1. W4PtCuAl10 in I4/mmm, Fe_Al (next to 8 Al and 4 W), doped with 10% iron: SOGGA N(E) within ~0.4 eV of E_F 0.577 states/eV per atom, spin polarization ratio near the Fermi energy -5.35 %, total spin magnetic moment of the cell 3.391 Bohr magnetons, maximum spin magnetic moment on a single atom 2.603 Bohr magnetons
2. RuNiCu2Al4 in Amm2, Si_Al (site 1 of 2), sublattice concentration 1/16: BEEF-vdW N(E) within ~0.4 eV of E_F 0.326 states/eV per atom
3. InAlS2 in I4/mcm: PBEsol cell volume per atom 22.1 Å³/atom
4. CaLaNi4Ge2 in P-6m2, (11-20) surface, 8.1 Å film: r2SCAN+rVV10 (remark: doubtful: it includes the strain energy of another functional's geometry) specific surface energy 1.59 J m⁻²
5. BaBOF3 in P2_1/c, Cl_F (site 1 of 3), sublattice concentration 1/24: r2SCAN+rVV10 (remark: doubtful: the cell isn't fully relaxed) energy of substitution 3.08 eV
6. Sc3C2 in P-3m1, N substituting for C, 1 in 14: r2SCAN lattice parameter a 3.350 Å, length of lattice vector c 8.436 Å, average nearest-neighbor distance at the 6-coordinate dopant site 2.295 Å, change in average atomic volume -1.523 %
7. ZrNiSi in P4/nmm: HSE06 N(E) within ~0.4 eV of E_F 0.406 states/eV per atom
8. NiAs-type scandium monotelluride, Hf_Sc, sublattice concentration 1/24: r2SCAN+SOC (remark: doubtful: it includes the strain energy of another functional's geometry) energy of substitution 1.80 eV
9. InGa3Se3S, two-dimensional structure: HSE06 theoretical largest gap near E_F 2.631 eV, theoretical energy separation between the highest filled and lowest empty states 2.631 eV
10. Sr2RhPtN in P4/mmm, O_N, doped with 25% oxygen: r2SCAN lattice parameter a 5.310 Å, length of lattice vector c 3.761 Å, average nearest-neighbor distance at the 2-coordinate dopant site 1.984 Å, change in average atomic volume -0.487 %
11. (11-20)-oriented HfTa3C2As2 surface in P3m1, thickness t = 8.3 Å: HISS (remark: doubtful: it includes the strain energy of another functional's geometry) specific surface energy 2.63 J m⁻²
12. vanadium disulfide in P6_3mc, Bi_V, sublattice concentration 1/8: r2SCAN+rVV10 N(E) within ~0.4 eV of E_F 0.481 states/eV per atom, spin polarization ratio near the Fermi energy 75.03 %, total spin magnetic moment of the cell 7.49 Bohr magnetons, maximum spin magnetic moment on a single atom 1.301 Bohr magnetons
13. SnGeO3 in Cmcm: MACE-MPA-0+D3(BJ) (machine-learned potential) cell volume per atom 13.3 Å³/atom
14. Hf10In3Sb3 in P-62m, neutral O interstitial, 32-atom cell: r2SCAN maximum host-atom displacement Δr_max 0.085 Å
15. (110)-oriented HfPdAgIn surface in F-43m, thickness t = 11.6 Å: r2SCAN+rVV10 N(E) within ~0.2 eV of E_F 0.547 states/eV per atom
16. Ge7C in P-43m, neutral Vac_Ge (next to 4 Ge), C-rich limit, 32-atom supercell: optB88-vdW (remark: doubtful: it includes the strain energy of another functional's geometry) formation energy 0.87 eV
17. Pd2SnP in Pnma: optB86b-vdW N(E) within ~0.4 eV of E_F 0.305 states/eV per atom
18. La2Hf3O9 in I23, In_Hf, sublattice concentration 1/6: PBEsol energy of substitution 7.76 eV
19. Y3Au2Ga in P4/mmm: HISS N(E) within ~0.4 eV of E_F 0.424 states/eV per atom
20. BiSbTe3 in Pmn2_1: r2SCAN+D3(BJ) (remark: doubtful) conduction-band effective mass 0.23 mₑ
21. AgHgSCl in Pmma: PBEsol heat of formation -0.35 eV atom⁻¹
22. (11-20)-oriented NaCrSe2 surface in R3m, thickness t = 7.4 Å: PBEsol specific surface energy 0.71 J m⁻²
23. (010)-oriented AuSb surface in Pnma, thickness t = 7.6 Å: HSE06 (remark: doubtful: it includes the strain energy of another functional's geometry) specific surface energy 0.50 J m⁻²
24. CuBiO2 in Immm, H_O, sublattice concentration 1/16: HSE06 (remark: doubtful: it includes the strain energy of another functional's geometry) energy of substitution 3.51 eV